Simulation summary

| Compound | System | Theory | mag. moment on the Mo (atomic spheres, 13.99 fs) [Bohr magnetons] | mag. moment on the Mo (atomic spheres, 27.19 fs) [Bohr magnetons] | mag. moment on the Mo (atomic spheres, 42.59 fs) [Bohr magnetons] | mag. moment on the Mo (atomic spheres, 60.19 fs) [Bohr magnetons] | mag. moment on the Mo (atomic spheres, 79.99 fs) [Bohr magnetons] | mag. moment on the Mo (atomic spheres, 106.39 fs) [Bohr magnetons] |
|---|---|---|---|---|---|---|---|---|
| initially bare Mo(110), then modified (added H: 7.2 per nm²) | recoil ejection of Mo from the surface, kick along the outward normal to the Mo atom, which has 10 Mo-Mo and 2 Mo-H bonds to the surface and lies 1.11 Å below the highest atom, 0.84 nm² cell at 0 K, one trajectory after a recoil of 8.211 eV | r2SCAN molecular dynamics | 0.00 | 2.13 | 2.94 | 3.69 | 4.03 | 4.30 |